At the HISS level, BaCa2Bi2 in P-3m1 (remark: doubtful: the cell and its end members may not have kept one structure) shows an energy of mixing ΔE_mix (reference states: Ba3Bi2 and Ca3Bi2, both in space group P-3m1) of -73.61 meV per atom.